First-principles data

1. triclinic Pd₄TeSe₃S₄ in P1: DFT-LDA calculated band gap 0.00 eV